Simulation summary

tetragonal La₅In₃ (I4/mcm, no. 140), (101) face, thickness t = 11.0 Å by HSE06 hybrid DFT (remark: doubtful: it includes the strain energy of another functional's geometry) -> surface energy σ 0.84 J m⁻²